Sc3Ni2Ag (P4/mmm), -1.2% biaxial strain in the (100) plane; PBEsol; DOS within ~0.2 eV of EF: 0.717 states/eV per atom; E_strain: 1.961 meV/atom; ⟨σ∥⟩ (tension positive): -1.692 GPa
Re₄Fe₂PtNi₃ (P4mm); rMS-RPBEl; net magnetization: 0.44 μB per atom
Cr₂PdTe₆ (P3̄1m), +1% uniaxial strain along [11-20], other dimensions held; r²SCAN+rVV10; DOS within ~0.2 eV of EF: 0.387 states/eV per atom; DOS spin polarization near EF: 20.44 %; maximum spin magnetic moment on a single atom: 3.118 Bohr magnetons; E_strain: 0.506 meV/atom; uniaxial stress (tension positive): 0.690 GPa
CaLaPt2Si4 (Amm2); PET-OMat-S (machine-learned potential); lowest ω_opt(Γ) (< 0 if imaginary): 87.06 cm^-1
SrZn4Sb4 (I4/m); PET-OMAD-S (machine-learned potential); formation energy from the elements: -0.14 eV/atom
Pd₉NiAg₂ (P4/mmm), -3% biaxial strain in the (001) plane; PBEsol+SOC; calculated band gap: 0.00 eV
Sc₂RuPt (Fm3̄m); HSE06 (remark: doubtful: it includes the strain energy of another functional's geometry); formation energy from the elements: -1.15 eV/atom
1T-niobium(IV) telluride; vdW-DF3-opt2; DOS within ~0.2 eV of EF: 0.688 states/eV per atom; average band velocity magnitude at EF: 4.270 10⁵ m/s
rock-salt thallous chloride (Fm3̄m), -1% biaxial strain in the (110) plane; HSE06 (remark: without LO-TO splitting); highest Γ-point phonon frequency: 71 cm^-1 [lab value: unstrained TlCl (CsCl type, Pm-3m): zone-centre TO phonon 7.5 meV (4 K)]
Ca2CO4 (Pnma); PBEsol; average electron effective mass: 0.80 m0
TaW₈ (I4/mmm); MACE-MPA-0 (machine-learned potential); elastic constant C44: 130.9 GPa; VRH Poisson's ratio: 0.323; speed of sound (longitudinal, polycrystalline): 5.426 km s⁻¹; polycrystalline shear wave velocity: 2.773 km s⁻¹; Debye characteristic temperature from elastic data: 365.1 K
YLuIn₂O₆ (P3̄m1); MACE-MPA-0 (machine-learned potential); formation energy from the elements: -2.72 eV/atom